DFT results

Within r2SCAN meta-GGA, the Y_{In}⁰ defect (next to 6 Rh) in Y2Rh3PdIn2 (P3m1) (32-atom cell) is found to have a mean outward NN displacement Δr around the defect of 0.031 angstrom and a largest displacement of a host atom of 0.159 angstrom. Within DFT (PBEsol), SrMgAu (Pnma) is found to have a density of states within about 0.4 eV of the Fermi energy of 0.535 states/eV per atom, a G_VRH of 19.19 GPa, a Young's modulus (Voigt–Reuss–Hill average) of 50.50 GPa, a Poisson's ratio (Hill) of 0.316, a longitudinal sound velocity vl (polycrystalline) of 3.264 km s⁻¹ and a transverse elastic wave velocity in the polycrystal of 1.694 km s⁻¹.